First-principles data

| compound | case | method | remark | nitrogen–nitrogen distance in the transition structure (bond being broken) [angstrom] | imaginary frequency of the transition state (magnitude, rigid slab) [1/cm] | Bader charge on the adsorbate in the transition state (net) [e] | change in forward activation energy on including zero-point energy [eV] |
|---|---|---|---|---|---|---|---|
| elementary step (CH3)2NNH2* → N(CH3)2* + NH2* over Rh(111) in the presence of 7.9 preadsorbed NH species per nm² | surface cell area 1.01 nm² | rev-vdW-DF2 | the layer rearranges into a higher form than its reference, and a lower one may exist | 1.93 | 291 | -0.10 | -0.06 |